compound & space group & functional & remark & result & expt. \\
\hline
LiAsTeSe & #8 & HSE & - & calculated Eg^dir 0.50 eV & - \\
La4CuMn3O12 & #2 & r²SCAN & - & atomic volume 11.8 Å³ per atom & - \\
cubic Ca2Sn & #225 & r2SCANh & - & calculated Eg^dir 1.38 eV; ρ 3.08 g/cm³ & Ca2Sn (Pnma): band gap 0.9 eV (298 K, from conductivity slope or optical absorption edge, not stated which), density 3.47 g/cm³ (single crystal, 273 K) \\
anti-bixbyite Be3P2 & - & r²SCAN & - & ρ 2.23 g/cm³; energy relative to competing phases 28 meV per atom; cohesive energy Ec 3.94 eV atom⁻¹ & density 2.24 g/cm³ (cubic, 298 K) \\
EuCuSF & #129 & r²SCAN & - & ρ 6.78 g/cm³; energy relative to competing phases 56 meV per atom; cohesive energy Ec 4.73 eV atom⁻¹ & - \\
Ag2IrO2(AsO4) & #2 & r²SCAN & - & atomic volume 13.3 Å³ per atom & - \\
SrBeF4 & #125 & GGA-PBE & - & atomic volume 12.8 Å³ per atom & - \\
Na2MnTcO4 & #10 & r2SCAN+U & the magnetic order is undecided & largest site-resolved magnetic moment 4.16 μB; volume magnetization μ0M 0.00 T; ferromagnetic stabilization energy relative to the lowest competing magnetic order -74 meV per magnetic atom & - \\
GeHCl3 & #14 & r2SCAN+D4 & - & ΔEf -0.85 eV atom⁻¹ & - \\
Mn2BS4 & #227 & GGA-PBE & - & largest site-resolved magnetic moment 1.99 μB; volume magnetization μ0M 0.50 T; absolute value of the spin polarization at EF 19 %; ferromagnetic stabilization energy relative to the lowest competing magnetic order 35 meV per magnetic atom & - \\
NaSiBO4 & #82 & r²SCAN & - & calculated VBM–CBM gap 6.66 eV & - \\
Hf2Sn3O10 & C2/m & r²SCAN & - & atomic volume 12.1 Å³ per atom & - \\
Y4Cu7Be2Si7 & #99 & GGA-PBE & - & ρ 5.45 g/cm³; energy relative to competing phases 37 meV per atom; cohesive energy Ec 4.57 eV atom⁻¹; DOS at EF 0.30 per eV per atom & - \\
CoBe4Al & #216 & r²SCAN & - & net spin moment 0.00 μB per atom & - \\
RbLu2Cl6 & Fm-3m & r²SCAN & - & ΔEf -2.29 eV atom⁻¹ & - \\
Y4Te3Se3 & #160 & r2SCAN+D4 & - & net spin moment 0.00 μB per atom & - \\